[BEEF-vdW] RuMo4Ni [P3m1, trigonal] (remark: doubtful: it includes the strain energy of another functional's geometry): E_f = 0.3 eV per atom
[DFT (PBEsol)] MnFe3 [P63/mmc, hexagonal] (remark: doubtful): E_f = -0.1 eV per atom
[SCAN+rVV10] InScSe2 [C2/m, monoclinic] (remark: doubtful: it includes the strain energy of another functional's geometry): E_f = -1.3 eV per atom
[PET-OMat-S (machine-learned potential)] Ru4FeAl3 [P4/mmm, tetragonal]: E_f = -0.5 eV per atom
[PET-OMat-S (machine-learned potential)] CaFeGe2 [Cmcm, orthorhombic] (remark: doubtful: it relaxed to a cell whose proportions differ from the given one's by over 8%): E_f = -0.3 eV per atom
[SevenNet-l3i5 (machine-learned potential)] Rb2CsRuF6 [Fm-3m, cubic]: E_f = -2.3 eV per atom
[PET-OMat-S (machine-learned potential)] Sn2SeTe [P4/mmm, tetragonal]: E_f = -0.3 eV per atom
[DFT (r2SCAN)] La2TiZnTa2O2 [P-4m2]: E_f = -0.7 eV per atom
[hybrid DFT (HSE06)] Ag7Cu [Fm-3m] (remark: doubtful: it includes the strain energy of another functional's geometry): E_f = 0.1 eV per atom
[hybrid DFT (HSE06)] HfTiPd6 [P4/mmm, tetragonal] (remark: doubtful: it includes the strain energy of another functional's geometry): E_f = -0.9 eV per atom
[MACE-MPA-0 (machine-learned potential)] YbCoIn5 [P4/mmm, tetragonal]: E_f = -0.2 eV per atom
[HSE06+D3(BJ)] MoVS2Se2 [P-6m2, hexagonal]: E_f = -0.9 eV per atom